Calculated properties

crystal	case	method	Mg-Cl distance at the transition state (a bond that the reaction forms) [Å]	O-H distance at the transition state (a bond that the reaction forms) [Å]	Cl-H distance at the transition state (a bond that the reaction breaks) [Å]	O-Mg distance at the transition state (a bond that the reaction breaks, shortest of 5) [Å]	O-Mg distance at the transition state (a bond that the reaction breaks, longest of 5) [Å]	lower bound on the transition state's imaginary frequency [cm-1]
bare MgO(100) slab	etch step *Mg + *OH + HCl(g) → *Mg-Cl + H2O(g) (HCl turning OH into H2O; once the site has reacted with 1 HCl), lateral cell size: 1.41 nm²	r2SCAN+rVV10	2.51	1.20	1.58	2.29	2.87	280